Computed values

r²SCAN with the coupling to phonons predicts that La1 S2 Sc1 [R3̄m] has a Sommerfeld constant γ from r2SCAN of 5.71 mJ/(mol K²). anisotropic Eliashberg theory in PBEsol predicts that Ir1 Pb1 Ti6 [Pm3̄] has a superconducting critical temperature T_c (anisotropic Migdal–Eliashberg) of 4.7 K. rev-vdW-DF2 gives cotunnite-type SnCl2 [Pnma] a calculated smallest direct gap of 2.63 eV. Experimentally, it has a band gap of 3.9 eV. the Bethe-Salpeter equation (on r²SCAN's bands) gives rock-salt CaO a total oscillator strength f_tot of the first bright exciton of 7.84 per nm³, an exciton singlet–triplet splitting of 50.5 meV, an oscillator strength f of the lowest-energy bright exciton, maximized over light polarization of 7.8 per nm³, a S_1 exciton binding energy (BSE) of 0.586 eV and an energy of the first bright exciton relative to the lowest singlet exciton of 9 meV. r²SCAN+rVV10 predicts that Ac2 O2 Te1 [P3̄m1] has a mean atomic volume of 25 A^3/atom. r2SCAN gives LiPdAl2 [Fm-3m] a minimum over directions of the r2SCAN phonon-limited resistivity ρ at 300 K of 5.79 micro-ohm cm, a maximum-to-minimum directional resistivity ratio from the r²SCAN functional of 1, a phonon-limited resistivity at 77 K from the Ziman formula (r2SCAN) of 0.69 micro-ohm cm, a phonon-limited TCR at 300 K of 0.39 % per K, a Drude relaxation time at 300 K (r2SCAN) of 16.0 fs and a Drude plasma frequency calculated with r2SCAN of 7.27 eV. r2SCAN predicts that LuCuSnS3 [Cmcm] has a density of 6.13 g/cm^3, an E_hull (compound itself excluded from the hull) of 49 meV/atom and a cohesive energy per atom of 4.54 eV atom⁻¹. r2SCAN gives Mo2 Te6 W1 [R3m] a conduction-band effective mass of 0.50 m0.